{"compound": "sublimation Y2(C5H4Me)4(OiPr)2(s) → Y2(C5H4Me)4(OiPr)2(g)", "system": "molecular solid crystallizing in P21/c, primitive cell containing 2 formula units", "method": "r²SCAN+rVV10//rev-vdW-DF2", "remark": "the same calculation in rev-vdW-DF2 missed its lab check on differences between like compounds", "electronic sublimation energy (no vibrational corrections) [kJ/mol]": 180.6, "approximate solid-to-gas enthalpy change at 298 K (static energy change − 2RT) [kJ/mol]": 175.7}
{"compound": "solid-phase WF₆", "system": "Pnma molecular crystal, 4 f.u. per primitive cell", "method": "r²SCAN-D4//rev-vdW-DF2", "remark": "the same calculation in rev-vdW-DF2 missed its lab check on differences between like compounds; the volume may be wrong, to judge by measurements", "electronic sublimation energy (no vibrational corrections) [kJ/mol]": 43.9, "solid-to-gas enthalpy change at 298 K [kJ/mol]": 38.9, "dispersion component (D4) of the static energy of sublimation [kJ/mol]": 21.4}